First-principles data

Q: What does PBE0-D3(BJ) on r²SCAN+rVV10 geometries give for the reaction Si-N + H2 → Si-H + H-N of one molecule with one Si-N bond in amorphous phase of Si4O5N2 (at one Si–N bond (1.8 Å) chosen for its low-lying transition state, where the attacked Si has 3 N and 1 O neighbors and the leaving N has 3 Si, at 88° and 129° to the bond) (remark: not checked against measurements; a learned potential made the glass)?
A: The energy of the pre-reaction complex relative to the gas-phase molecule and the bare glass is -0.15 eV.

Q: What does rev-vdW-DF2 on r²SCAN+rVV10 geometries give for the reaction Ge-S + HBr → Ge-Br + H-S of one molecule with one Ge-S bond in amorphous phase of GeS2 (breaking one 2.35 Å bond, chosen for its low saddle-point energy, between an attacked Ge with 2 S ligands and a leaving S linking 2 Ge at an angle of 83°) (remark: not checked against measurements; a learned potential made the glass)?
A: The energy of the pre-reaction complex relative to the gas-phase molecule and the bare glass is -0.19 eV.

Task: estimate the r²SCAN+rVV10 result for the reaction Al-N + H2 → Al-H + H-N of one molecule with one Al-N bond in amorphous phase of Al3O3N (attack at Al with 1 O and 3 N nearest neighbors, breaking a typical 1.89 Å bond to N, which has 4 Al neighbors and bond angles of 82°, 88° and 114° with that bond) (remark: not checked against measurements; a learned potential made the glass; the search is unsure in glasses with a metal).
Answer: energy of the pre-reaction complex relative to the gas-phase molecule and the bare glass 2.10 eV

Q: What does PBE0-D3(BJ) on r²SCAN+rVV10 geometries give for the reaction Si-H + HBr → Si-Br + H2 of one molecule with one Si-H bond in hydrogenated amorphous silicon carbide (SiC:H) with 42% H (modelled as Si40C44H60) (at one 1.5 Å bond picked for a low transition state, with the attacked Si bonded to 1 H and 3 C, and the leaving H to 1 Si) (remark: not checked against measurements; the glass is a bond-switching model)?
A: The energy of the pre-reaction complex relative to the gas-phase molecule and the bare glass is -0.36 eV.

Task: estimate the rev-vdW-DF2 on r²SCAN+rVV10 geometries result for the reaction Sn-O + CH3OH → Sn-OCH3 + H-O of one molecule with one Sn-O bond in amorphous SnO2 (at one 1.93 Å bond picked for a low transition state, with the attacked Sn bonded to 5 O, and the leaving O to 2 Sn at an angle of 141° to the bond) (remark: not checked against measurements; a learned potential made the glass; other bonds change too; the search is unsure in glasses with a metal).
Answer: energy of the pre-reaction complex relative to the gas-phase molecule and the bare glass 1.42 eV

Q: What does r²SCAN on r²SCAN+rVV10 geometries give for the reaction Sn-O + NH3 → Sn-NH2 + H-O of one molecule with one Sn-O bond in amorphous ZnSnO3 (at one 2.04 Å bond picked as typical, with the attacked Sn bonded to 6 O, and the leaving O to 2 Sn and 1 Zn at angles of 127° and 128° to the bond) (remark: not checked against measurements; a learned potential made the glass; other bonds change too; the search is unsure in glasses with a metal; includes a lasting rearrangement of the glass)?
A: The energy of the pre-reaction complex relative to the gas-phase molecule and the bare glass is 1.50 eV.

Task: estimate the PBE0-D3(BJ) on r²SCAN+rVV10 geometries result for the reaction Ge-Ge + H2O → Ge-OH + H-Ge of one molecule with one Ge-Ge bond in amorphous phase of GeSe (attack at Ge bearing 2 Se and 2 Ge, leaving Ge bearing 2 Se and 2 Ge at 99°, 108° and 140° to the reacting bond, one 2.65 Å bond chosen for low transition-state energy) (remark: not checked against measurements; a learned potential made the glass).
Answer: energy of the pre-reaction complex relative to the gas-phase molecule and the bare glass 0.15 eV

Task: estimate the r²SCAN on r²SCAN+rVV10 geometries result for the reaction P-O + HBr → P-Br + H-O of one molecule with one P-O bond in BPSG with an atomic ratio B:P:Si = 3:2:14 (modeled as Si28B6P4O75) (local geometry of one 1.56 Å bond selected for an energetically low transition state: target P linked to 4 O, outgoing O to 1 B and 1 P at 110° relative to the reacting bond) (remark: not checked against measurements; the glass is a bond-switching model; other bonds change too; the molecule is no longer intact at the start; includes a lasting rearrangement of the glass).
Answer: energy of the pre-reaction complex relative to the gas-phase molecule and the bare glass -0.04 eV

Task: estimate the PBE0-D3(BJ) on r²SCAN+rVV10 geometries result for the reaction Si-N + H2S → Si-SH + H-N of one molecule with one Si-N bond in amorphous phase of Si2N2O (one representative 1.75 Å bond, attacked Si coordinated by 1 O and 3 N, leaving N by 3 Si at 87° and 134° to that bond) (remark: not checked against measurements; a learned potential made the glass).
Answer: energy of the pre-reaction complex relative to the gas-phase molecule and the bare glass -0.10 eV

Q: What does r²SCAN on r²SCAN+rVV10 geometries give for the reaction Si-O + H2S → Si-SH + H-O of one molecule with one Si-O bond in amorphous SiO2 with one OH group per six Si atoms (Si36O75H6 model) (at a typical Si–O–Si linkage of 156°, breaking bond 1.61 Å, target Si bonded to 4 O, leaving O to 2 Si) (remark: not checked against measurements; the glass is a bond-switching model)?
A: The energy of the pre-reaction complex relative to the gas-phase molecule and the bare glass is 0.13 eV.

Q: What does r²SCAN on r²SCAN+rVV10 geometries give for the reaction Al-O + H2 → Al-H + H-O of one molecule with one Al-O bond in amorphous phase of HfAl2O5 (breaking one 1.66 Å bond, chosen for its low saddle-point energy, between an attacked Al with 4 O ligands and a leaving O linking 2 Al at an angle of 139°) (remark: not checked against measurements; a learned potential made the glass; other bonds change too; the search is unsure in glasses with a metal)?
A: The energy of the pre-reaction complex relative to the gas-phase molecule and the bare glass is 0.65 eV.

Q: What does r²SCAN on r²SCAN+rVV10 geometries give for the reaction Se-Se + H2S → Se-SH + H-Se of one molecule with one Se-Se bond in amorphous GeSe2 (at one 2.34 Å bond picked for a low transition state, with the attacked Se bonded to 1 Se and 1 Ge, and the leaving Se to 1 Se and 1 Ge at an angle of 102° to the bond) (remark: not checked against measurements; a learned potential made the glass)?
A: The energy of the pre-reaction complex relative to the gas-phase molecule and the bare glass is 0.09 eV.

Q: What does r²SCAN+rVV10 give for the reaction B-N + HBr → B-Br + H-N of one molecule with one B-N bond in amorphous sp²-BN (attack on B bonded to 3 N, cleaving one typical 1.48 Å bond to N that links 3 B, at 105° and 108° to that bond) (remark: not checked against measurements; the glass is a bond-switching model)?
A: The energy of the pre-reaction complex relative to the gas-phase molecule and the bare glass is -0.02 eV.

Task: estimate the r²SCAN on r²SCAN+rVV10 geometries result for the reaction Hf-O + HBr → Hf-Br + H-O of one molecule with one Hf-O bond in amorphous phase of HfSiO4 (attack at the Hf of one HfO6 unit, on a typical 2.11 Å bond whose leaving O is linked to 1 Si and 2 Hf at 92° and 135° to it) (remark: not checked against measurements; a learned potential made the glass; the search is unsure in glasses with a metal).
Answer: energy of the pre-reaction complex relative to the gas-phase molecule and the bare glass 1.90 eV

Task: estimate the r²SCAN+rVV10 result for the reaction Si-H + H2 → Si-H + H2 of one molecule with one Si-H bond in silicon-rich a-SiN:H ([H] = 13 at.%, cell composition Si52N56H16) (cleavage of one 1.48 Å bond chosen for a low-lying product, between an attacked Si bonded to 2 H and 2 N and a leaving H bonded to 1 Si) (remark: not checked against measurements; the glass is a bond-switching model).
Answer: energy of the pre-reaction complex relative to the gas-phase molecule and the bare glass -0.02 eV

Task: estimate the r²SCAN on r²SCAN+rVV10 geometries result for the reaction Mg-O + HF → Mg-F + H-O of one molecule with one Mg-O bond in amorphous MgAl2O4 (at one 2.01 Å bond picked for a low transition state, with the attacked Mg bonded to 5 O, and the leaving O to 2 Al and 1 Mg at angles of 98° and 151° to the bond) (remark: not checked against measurements; a learned potential made the glass; other bonds change too; the search is unsure in glasses with a metal).
Answer: energy of the pre-reaction complex relative to the gas-phase molecule and the bare glass -0.43 eV

Task: estimate the rev-vdW-DF2 on r²SCAN+rVV10 geometries result for the reaction Mg-O + NH3 → Mg-NH2 + H-O of one molecule with one Mg-O bond in amorphous phase of CaMgSi2O6 (at one 2.1 Å bond picked for a low transition state, with the attacked Mg bonded to 5 O, and the leaving O to 1 Si, 2 Mg and 1 Ca at angles of 94°, 96° and 163° to the bond) (remark: not checked against measurements; a learned potential made the glass; other bonds change too; the search is unsure in glasses with a metal).
Answer: energy of the pre-reaction complex relative to the gas-phase molecule and the bare glass -0.24 eV

Task: estimate the r²SCAN on r²SCAN+rVV10 geometries result for the reaction B-O + H2 → B-H + H-O of one molecule with one B-O bond in BSG oxide with a 4:15 B-to-Si atomic ratio (simulation cell Si30B8O72) (one representative bond, r = 1.36 Å, attacked atom B (neighbors O ×3), leaving atom O (neighbors B ×1, Si ×1, bond angle 125°)) (remark: not checked against measurements; the glass is a bond-switching model).
Answer: energy of the pre-reaction complex relative to the gas-phase molecule and the bare glass -0.04 eV

Task: estimate the rev-vdW-DF2 on r²SCAN+rVV10 geometries result for the reaction Si-O + H2 → Si-H + H-O of one molecule with one Si-O bond in amorphous SiOₓ with x = 1.5 (modelled as Si44O66) (at one 1.66 Å bond picked for a low transition state, with the attacked Si bonded to 2 O and 2 Si, and the leaving O to 2 Si at an angle of 147° to the bond) (remark: not checked against measurements; the glass is a bond-switching model).
Answer: energy of the pre-reaction complex relative to the gas-phase molecule and the bare glass -0.14 eV

Q: What does r²SCAN+rVV10 give for the reaction Si-N + HCl → Si-Cl + H-N of one molecule with one Si-N bond in hydrogenated amorphous silicon carbonitride (SiCN:H) with 21% H (modelled as Si46N32C26H28) (at one 1.71 Å bond picked for a low transition state and as typical, with the attacked Si bonded to 1 H and 3 N, and the leaving N to 1 H and 2 Si at angles of 92° and 131° to the bond) (remark: not checked against measurements; the glass is a bond-switching model; this glass's gap and easiest reactions may be those of defects)?
A: The energy of the pre-reaction complex relative to the gas-phase molecule and the bare glass is -0.58 eV.

Task: estimate the PBE0-D3(BJ) on r²SCAN+rVV10 geometries result for the reaction Si-N + CH3OH → Si-OCH3 + H-N of one molecule with one Si-N bond in H-containing amorphous SiBCN (8 at.% H, simulated as Si28B24N54C8H10) (attack on Si bonded to 4 N, cleaving one typical 1.78 Å bond to N that links 3 Si, at 111° and 122° to that bond) (remark: not checked against measurements; the glass is a bond-switching model; this glass's gap and easiest reactions may be those of defects).
Answer: energy of the pre-reaction complex relative to the gas-phase molecule and the bare glass 1.20 eV

Task: estimate the r²SCAN+rVV10 result for the reaction Ti-O + H2S → Ti-SH + H-O of one molecule with one Ti-O bond in amorphous phase of TiO2 (attack on Ti bonded to 6 O, cleaving one typical 1.96 Å bond to O that links 3 Ti, at 99° and 102° to that bond) (remark: not checked against measurements; a learned potential made the glass; other bonds change too; the search is unsure in glasses with a metal).
Answer: energy of the pre-reaction complex relative to the gas-phase molecule and the bare glass 2.50 eV

Task: estimate the rev-vdW-DF2 on r²SCAN+rVV10 geometries result for the reaction Si-O + H2 → Si-H + H-O of one molecule with one Si-O bond in amorphous phase of Hf2Si2O5N2 (for a typical Si–O bond of 1.66 Å, with 2 O and 2 N neighbors on the attacked Si and 1 Si and 2 Hf on the leaving O, whose other bonds make angles of 92° and 97° with this bond) (remark: not checked against measurements; a learned potential made the glass; the search is unsure in glasses with a metal).
Answer: energy of the pre-reaction complex relative to the gas-phase molecule and the bare glass 0.91 eV

Q: What does rev-vdW-DF2 on r²SCAN+rVV10 geometries give for the reaction Ga-O + NH3 → Ga-NH2 + H-O of one molecule with one Ga-O bond in amorphous Ga2O3 (at one 1.84 Å bond picked as typical, with the attacked Ga bonded to 4 O, and the leaving O to 3 Ga at angles of 114° and 114° to the bond) (remark: not checked against measurements; a learned potential made the glass; other bonds change too; the search is unsure in glasses with a metal; includes a lasting rearrangement of the glass)?
A: The energy of the pre-reaction complex relative to the gas-phase molecule and the bare glass is 0.24 eV.

Task: estimate the r²SCAN on r²SCAN+rVV10 geometries result for the reaction La-O + CH3OH → La-OCH3 + H-O of one molecule with one La-O bond in amorphous phase of La2Si2O7 (at one typical 2.64 Å bond of the attacked LaO8 unit, leaving-group O attached to 1 Si and 3 La, its other bonds at 94°, 98° and 113° to this one) (remark: not checked against measurements; a learned potential made the glass; other bonds change too; the search is unsure in glasses with a metal).
Answer: energy of the pre-reaction complex relative to the gas-phase molecule and the bare glass 1.19 eV

Q: What does r²SCAN on r²SCAN+rVV10 geometries give for the reaction Al-O + H2 → Al-H + H-O of one molecule with one Al-O bond in amorphous phase of Zr2Al2O7 (reaction at Al in 4-fold O coordination, cleaving a representative 1.73 Å bond to O that is linked to 2 Al and 1 Zr at 117° and 130° to the cleaved bond) (remark: not checked against measurements; a learned potential made the glass; other bonds change too; the search is unsure in glasses with a metal)?
A: The energy of the pre-reaction complex relative to the gas-phase molecule and the bare glass is 1.40 eV.

Task: estimate the r²SCAN on r²SCAN+rVV10 geometries result for the reaction Si-CH3 + H2S → Si-SH + CH4 of one molecule with one Si-CH3 bond in OSG network (SiCOH) of composition Si30C10O55H30 with a third as many CH3 groups as silicon atoms (one bond chosen for a low TS, 1.84 Å long, coordination 3 O + 1 C at the attacked Si and 3 H + 1 Si at the leaving C, angles to the bond at that C 111°, 111°, 111°) (remark: not checked against measurements; the glass is a bond-switching model).
Answer: energy of the pre-reaction complex relative to the gas-phase molecule and the bare glass -0.14 eV

Task: estimate the rev-vdW-DF2 on r²SCAN+rVV10 geometries result for the reaction Si-N + CH3OH → Si-OCH3 + H-N of one molecule with one Si-N bond in H-containing amorphous SiOCN (11 at.% H, simulated as Si40O40N18C10H14) (one representative 1.72 Å bond, attacked Si coordinated by 2 O and 2 N, leaving N by 3 Si at 122° and 127° to that bond) (remark: not checked against measurements; the glass is a bond-switching model).
Answer: energy of the pre-reaction complex relative to the gas-phase molecule and the bare glass -0.06 eV

Task: estimate the r²SCAN+rVV10 result for the reaction Si-O + HBr → Si-Br + H-O of one molecule with one Si-O bond in amorphous Si40O70 (SiOₓ, x = 1.75) (at a typical Si–O–Si linkage of 127°, breaking bond 1.62 Å, target Si bonded to 4 O, leaving O to 2 Si) (remark: not checked against measurements; the glass is a bond-switching model).
Answer: energy of the pre-reaction complex relative to the gas-phase molecule and the bare glass -0.15 eV

Q: What does PBE0-D3(BJ) on r²SCAN+rVV10 geometries give for the reaction Si-O + H2 → Si-H + H-O of one molecule with one Si-O bond in amorphous Al2SiO5 (at one 1.57 Å bond picked for a low transition state, with the attacked Si bonded to 4 O, and the leaving O to 1 Si and 1 Al at an angle of 121° to the bond) (remark: not checked against measurements; a learned potential made the glass; the search is unsure in glasses with a metal)?
A: The energy of the pre-reaction complex relative to the gas-phase molecule and the bare glass is 0.07 eV.

Task: estimate the r²SCAN on r²SCAN+rVV10 geometries result for the reaction Si-O + H2 → Si-H + H-O of one molecule with one Si-O bond in amorphous SiO2 of ordinary density, built by bond switching (at one 1.62 Å bond picked for a low transition state, with the attacked Si bonded to 4 O, and the leaving O to 2 Si at an angle of 122° to the bond) (remark: not checked against measurements; the glass is a bond-switching model).
Answer: energy of the pre-reaction complex relative to the gas-phase molecule and the bare glass -0.02 eV

Task: estimate the r²SCAN+rVV10 result for the reaction Ta-O + CH3OH → Ta-OCH3 + H-O of one molecule with one Ta-O bond in amorphous phase of Ta2O5 (attack on the Ta of one TaO6 unit, at a 1.97 Å bond selected for a low-lying TS and product, leaving O shared by 2 Ta at an angle of 171°) (remark: not checked against measurements; a learned potential made the glass; other bonds change too; the search is unsure in glasses with a metal).
Answer: energy of the pre-reaction complex relative to the gas-phase molecule and the bare glass -0.36 eV